Calculated properties

compound; system; method; remark; adsorption energy relative to the isolated gas-phase atom (positive = exothermic) [eV]
isolated Sn adatom on clean wurtzite ZnO(10-10); not reacted with the substrate; rev-vdW-DF2; "the same calculation in r2SCAN+rVV10 missed its lab check; rests on an intact structure that is metastable against reacting with the surface; the program warned about an electronic state"; 2.56